## As6 Ta5 W1 (space group Amm2)
MS-B86bl results
remark: doubtful: it includes the strain energy of another functional's geometry
energy of mixing from WAs and TaAs in the Cmcm structure: -10.34 meV/atom

## As2 Ta1 W1 (space group Amm2)
MS-B86bl results
remark: doubtful: it includes the strain energy of another functional's geometry
energy of mixing from WAs and TaAs in the Cmcm structure: 9.569 meV/atom